Computed values

Crystal; Space group; System; Theory; Remark; Result
HfO2 (amorphous); -; reaction Hf-O + HCl → Hf-Cl + H-O of one molecule with one Hf-O bond, before the molecule approaches the Hf of one HfO7 unit, at a typical 2.1 Å bond whose leaving O is shared by 3 Hf at 110° and 118° to it; r2SCAN+rVV10; a learned potential made the glass; "Bader charge on the attacked Hf atom 2.66 e; Bader charge on the leaving O atom -1.28 e"
Si-I; -; In_Si–V_Si complex, total magnetic moment 0 μB for q = +1 and 1 μB for q = 0; HSE06 + one-dimensional multiphonon theory; "it has rearranged away from the named sites; other routes probably dominate; such values missed their lab check badly, and real capture can be far faster"; "σp (direct multiphonon, 300 K, q = 0) 2.4e-20 cm²; σp (direct multiphonon, 150 K, q = 0) 1.4e-21 cm²; σp (direct multiphonon, 450 K, q = 0) 2.1e-19 cm²; hole trapping coefficient at 300 K via direct multiphonon emission, trap charge state 0 prior to capture 3.7e-13 cm³/s; apparent activation energy Eσ for hole capture at charge 0, from the cross-section near 300 K 0.13 eV"
tetragonal LaPd2Si2; I4/mmm, No. 139; -; r2SCAN + Boltzmann transport; this method missed its lab check; "phonon-limited electron mean free path at 295 K along the a axis, calculated as ρλ divided by the phonon-limited resistivity 6.15 nm; c-axis electron mean free path at 295 K, ρλ/ρph 8.14 nm; current-weighted electron mean free path along the a axis at 295 K 7.26 nm; λe along c (current-weighted, T = 295 K) 8.86 nm"
dissociation of adsorbed BHCl2 into adsorbed BHCl and Cl on Ru(0001); -; -; r2SCAN+rVV10//rev-vdW-DF2; the same calculation in rev-vdW-DF2 missed its lab check; "energy barrier for the surface reaction from the adsorbed initial state 0.07 eV; transition-state energy relative to the gas-phase reactant -2.47 eV"
dissociation of adsorbed CH3N into adsorbed CH3 and N on Mo(110); -; -; optB88-vdW//rev-vdW-DF2; not checked against measurements; energy change of the surface reaction, each species adsorbed on its own -0.44 eV
a Si dangling bond (backed by three Si) near the interface of HfO2 on Si(001); -; 0.7 Å into the Si from interface 2, the lower (001) face of Si against HfO2, total charge 0, reaction: Si• + H2O → Si-OH + H; HISS; "one path at one site in one model; the molecule starts bonded to another atom; the released atom ends up bonded, not free; an end point may not be fully relaxed; not checked against measurements"; relative energy of the initial state (zero: separated neutral dangling bond and H2O gas molecule) -0.65 eV
reaction Rh(acac)3(g) + Al(CH3CH(CH2)CH3)3(g) → RhAl(s) + 3 CH2CCH2(g) + 6 C2H4(g) + 6 CO(g) + 6 H2(g); -; acac: acetylacetonate; rev-vdW-DF2; this method missed its lab check, putting depositions too far uphill; "reaction energy (electronic) 18.09 eV; Gibbs free energy change at 200 °C for gaseous reactants and products each at 1 bar 1.98 eV; Gibbs free energy change at 300 °C for gaseous reactants and products each at 1 bar -0.87 eV; Gibbs free energy change at 400 °C for gaseous reactants and products each at 1 bar -3.70 eV"
amorphous multicomponent oxide with In, Ga and Zn cations in a mole ratio of 3:2:1; -; Ga atom (bonded to 4 O at 1.81 to 1.94 Å), pristine, quenched model 2; HSE06 on r2SCAN geometries; "such values missed their lab check; a learned potential made the glass"; C_Q(⁷¹Ga) 27.4 MHz
gas-phase reaction Mo2O2F8 → 2 MoOF4; -; -; rev-vdW-DF2//PBE0-D3(BJ); not checked against measurements; ΔHd at 298 K (dissociation) 37.2 kJ mol⁻¹
clean Cu(111) surface; -; "band of the bend of CH bonded to two C (mixed with the skeletal bend at C bonded to two C and N; the 8th highest in wavenumber of 8 such; one mode per cell) at the reacting site after the step aniline → NHPh* + H* (aniline dissociates at a bond to H), cell area 0.9 nm²"; DFT-PBEsol; "such values missed their lab check in r2SCAN+rVV10; the product may have lower forms"; wave number (harmonic) 719 cm^-1
interstitial Na in amorphous ZnSnO3; -; charge +1, Fermi level at the gap centre, ⟨lowest-energy site⟩ averaged over the simulation cells; HSE06 on r2SCAN geometries; "not checked against measurements; a learned potential made the glass"; solution energy relative to a free Na atom -3.96 eV
initially bare Au(100), after adsorbing 17.8 Br per nm²; -; removal of one surface atom as AuBr(g), 1.34 nm² cell; RPBE//r2SCAN+rVV10; "not checked against measurements; a rebuilt layer, which a real surface needn't reach; an upper bound"; lowest-energy removal cost among the sites examined, any ligands taken off the surface 0.10 eV
AlN(10-10) with NH2 and H coadsorbed one per site on all first-layer Al and N atoms respectively; -; "band of the Al-N stretch of NH2 bonded to Al and Mo (mixed with the rock of NH2 bonded to Al and Mo; wag of NH2 bonded to Al; one mode per cell) at the reacting site after the step N-H* + MoO2Cl2 → N-MoO2Cl* + HCl, cell area 0.9 nm²"; DFT-PBEsol; the product may have lower forms; wave number (harmonic) 647 cm^-1
low-cristobalite SiO2(101) (single-silanol coverage: 4.9 nm⁻²); -; "band of the Si-O stretch of OH bonded to Si (mixed with the motion of the slab's own bonds; 2 modes per cell) at the reacting site after the step O-H* + HfBr4 → O-HfBr3* + HBr, cell area 1.6 nm²"; r2SCAN+rVV10; the product may have lower forms; "average bond length for the stretching mode 1.627 angstrom; longitudinal Cartesian force constant between the bonded atoms 26.4 eV/Å²; portion of the band attributable to the stated motion 53 %"
anatase TiO2; -; Fe_Ti defect, charge 0, spin 2, about D2d symmetry, nucleus: O with 1 Fe at 1.83 Å and 2 Ti at 2.01 Å, 1.83 Å from the atom with the most spin, mean of 2 alike; DFT-HSE06; -; Np↑ − Np↓ in the atom's PAW sphere -0.006 electrons
Ti in place of one Ni atom 4.0 Å below the ferromagnetic Ni(111) surface; -; -; RPBE on rescaled rev-vdW-DF2 geometries; the same calculation in rev-vdW-DF2 missed its lab check on pure metals; Ti-for-Ni substitutional energy E_subst (reference states: pure solid Ti, pure ferromagnetic solid Ni) -1.39 eV
reduced-density amorphous InGaZnO4 (ρ = 5.24 g cm⁻³); -; "O atom (neighbours Ga at 2.00 Å (which has 5 O), Zn at 2.03 Å (5 O), Zn at 2.08 Å (4 O), In at 2.10 Å (4 O); 2.91 Å from the defect) at an O vacancy (charge +2; the missing O was bonded to 1 In, 1 Ga and 1 Zn; nearest metals In at 2.6 Å, Zn at 2.9 Å and Zn at 3.4 Å), 1 eV broadening applied, energy calibrant: measured ZnO peak"; r2SCAN with half a core hole; "such values missed their lab check; a learned potential made the glass; includes a lasting rearrangement of the glass"; "photon energy at which the O K-edge absorption cross section first reaches 0.25 Mb 530.87 eV; intensity-weighted mean energy of the O K-edge absorption (528–548 eV) 538.60 eV; energy position of peak 1 of 2 in the O K-edge X-ray absorption near-edge structure 535.5 eV; absorption peak position E_peak at the O K edge (peak 2 of 2) 539.8 eV"
interstitial F in amorphous In-Zn oxide (In:Zn = 1:5); -; at a site where it rests at charge -1 as a fluoride ion, with F bonded to Zn at 2.04 Å, Zn at 2.16 Å, Zn at 2.33 Å, Fermi level at the conduction band minimum, against ½F2; DFT-r2SCAN; "a learned potential made the glass; not checked against measurements; one site in one model"; formation energy in charge state -1 -2.98 eV
bilayer model 2 of a-SiO2 on top of a-InGaZnO4; -; "In atom (bonded to 5 O at 2.07 to 2.23 Å; 4.9 Å into the amorphous InGaZnO4 from the interface) in a stack"; r2SCAN ΔSCF on HSE06 geometries; "atoms' shifts narrowly missed their lab check; one small model of the interface"; In 3d BE shift (reference: mean peak position inside the amorphous InGaZnO4 film) -0.18 eV
the gas-phase dissociation MoCl4(OMe)⁺ → MoCl4 + OCH3⁺ (rearranged); -; -; ωB97M-V//ωB97X-D3(BJ); "not checked against measurements; far from the other functionals"; dissociation energy at 0 K 0.45 eV
the gas-phase dissociative electron attachment e⁻ + SnF2(NH2) → SnF2 + NH2⁻; -; -; CCSD(T)//ωB97X-D3(BJ); not checked against measurements; thermodynamic threshold energy at 0 K 0.29 eV
gaseous AlCl2(OH); -; name: dichloro(hydroxo)aluminium; ωB97M-V//ωB97X-D3(BJ); -; "aluminum 3s content of the orbital containing the added electron in the relaxed negative ion 38 %; aluminum 3p content of the orbital containing the added electron in the relaxed negative ion 28 %; chlorine 3p content of the orbital containing the added electron in the relaxed negative ion 16 %; oxygen 2p content of the orbital containing the added electron in the relaxed negative ion 5 %; contribution from outside the free atoms' occupied shells to the extra electron's orbital in the optimised anion 11 %; root-mean-square orbital radius r_rms of the excess electron (relaxed anion) 2.0 angstrom"
cubic Rh; Fm-3m, No. 225; vacancy-trapped nitrogen, vacancy creation plus N insertion beside 5 Rh, NH3 dissociating to supply N and give off H2; RPBE on rescaled r2SCAN geometries; not checked against measurements; "heat of solution without zero-point correction 3.66 eV; ZPE-corrected solution energy (ZPE from r2SCAN) 3.25 eV"
subsurface interstitial P under the Si-terminated tetragonal MoSi2(112) surface; -; 1.2 P atoms/nm², most stable site 2.15 to 4.3 Å deep; rev-vdW-DF2; metastable, as a structure with a displaced host atom lies over 1 eV lower; "lowest of the three P normal-mode frequencies in a rigid host 288 cm^-1; vibrational wavenumber of P in the frozen host (intermediate mode of three) 372 cm^-1; largest of the three phosphorus vibration frequencies in the rigid-lattice approximation 501 cm^-1"
the gas-phase reaction SiH3(StBu) → SiH3(SH) + Me2C=CH2; -; -; transition-state theory on CCSD(T)//PBE0-D3(BJ); not checked against measurements; "log10 of the high-pressure-limit rate constant in s⁻¹ at 200 °C -11.9; log10 of the high-pressure-limit rate constant in s⁻¹ at 300 °C -7.3; log10 of the high-pressure-limit rate constant in s⁻¹ at 400 °C -4.2"
bixbyite In2O3; Ia-3, No. 206; S_O defect, spin-1/2 center with charge +3 and roughly C1 symmetry; PBEsol on HSE06 geometries; this charge is never the stable one; "net spin magnetization summed over all In sites 0.03 electrons; net spin magnetization summed over all O sites 0.62 electrons; net spin magnetization summed over all S sites 0.36 electrons"
monoclinic ZrO2; P21/c; Ta on Zr's site next to interstitial H, charge 0, C1 symmetry, local vibrational mode: the 2nd highest of 3; RPBE at r2SCAN's lattice; -; wave number within the harmonic approximation 1222 cm^-1
bare TiN(100); -; "tricarbonyl(trimethylenemethane)ruthenium adsorbed on a full inhibitor layer of trimethoxy(propyl)silane (bound by Si(nPr)(OMe)3 → SiC5H13O2* + CH3O*; 1.7 per nm²), 1.78 nm² cell, gas at 10 Pa"; transition-state theory on optB88-vdW//r2SCAN+rVV10; "not checked against measurements; its electronic state is in doubt; with estimated vibrations"; log10 of the equilibrium fractional coverage of the molecular (non-dissociated) precursor state at 250 °C, ignoring its reactions -8.4
cubic RuAl; Pm-3m, No. 221; [010]-oriented step edge on the aluminum-terminated (100) face, unreconstructed, one layer high, from the vicinal (401) surface with terraces 11.9 Å wide, second lowest-energy edge termination in PBEsol at midway chemical potentials, whose least coordinated atom is Al with 8 neighbours, with 0.5 fewer Al atoms per period than the crystal and its terraces would have; DFT-PBEsol; the same calculation in r2SCAN+rVV10 missed its lab check; "step energy per repeat unit at the midpoint of the pure-element chemical potential limits 1153 meV; step formation energy β per unit length (chemical potentials halfway between the elemental limits) 387.2 meV/Å; step formation energy per period in the Ru-rich limit (μ_Ru of pure Ru) 846 meV; step formation energy per period in the Al-rich limit (μ_Al of pure Al) 1460 meV"
tetragonal Zr3Te; I-4, No. 82; DFT-r2SCAN optimised crystal structure; PBEsol + Boltzmann transport with a constant relaxation time; the same calculation in r2SCAN missed its lab check on Hall coefficients for a constant mean free path; "ordinary RH at 295 K (H ∥ a, low-field limit, negative if electron-like) -7.25 ×10⁻¹⁰ m³/C; low-field ordinary Hall coeff. (295 K, B ∥ c, n-type negative) 8.73 ×10⁻¹⁰ m³/C; ordinary RH at 295 K (low-field limit, directional average, negative if electron-like) -1.93 ×10⁻¹⁰ m³/C"
Al + La system (two neutral atoms in free space); -; state: lowest found, energy reference: free atoms; scalar-relativistic MP2; not checked against measurements; "interatomic potential at 0.6 Å 782.7 eV; interatomic potential at 0.7 Å 472.0 eV; interatomic potential at 0.8 Å 295.3 eV; interatomic potential at 0.9 Å 195.9 eV; interatomic potential at 1 Å 136.8 eV; interatomic potential at 1.1 Å 97.90 eV"
gaseous [V(OMe)4]2; -; -; PBE0-D3(BJ); a ground state's spin is unsure; "min. d(V-O) (central atom–ligand) 1.773 angstrom; r_max(V–O), central atom to ligand 2.094 angstrom; IAO partial charge of the central V atom 1.51 e; QTAIM charge on the central V 2.20 e; separation of the two central atoms 3.161 angstrom"